reaction Ru(cymene)(chd)* → Ru(chd)* + cymene* on Ru(0001) precovered with 3.8 NH per nm², 1.59 nm² cell, chd: 1,3-cyclohexadiene, cymene: p-cymene / optB88-vdW//rev-vdW-DF2 (remark: the same calculation in rev-vdW-DF2 missed its lab check on clean surfaces' barriers; any barrier to entering the layer is left out; DFT didn't follow the whole path; the saddle is mainly another motion than the bond's breaking) / TS energy vs. gas-phase reactant -0.05 eV
*MoCl4 → *MoCl3 + *Cl on CO*-precovered Mo(110), 10.7 CO* nm⁻², lateral cell area: 1.12 nm² / optB88-vdW//rev-vdW-DF2 (remark: the same calculation in rev-vdW-DF2 missed its lab check on clean surfaces' barriers; the saddle has no imaginary mode on a rigid slab) / TS energy vs. gas-phase reactant -0.49 eV
*Zn(C2H5)2 → *Zn(C2H5) + *C2H5 on Ir(111) (C2H5 precoverage 4.8 nm⁻²), lateral cell area: 1.03 nm² / optB88-vdW//rev-vdW-DF2 (remark: the same calculation in rev-vdW-DF2 missed its lab check on clean surfaces' barriers) / TS energy vs. gas-phase reactant -0.66 eV / change in apparent activation energy relative to the clean surface, both measured from the gas phase 1.14 eV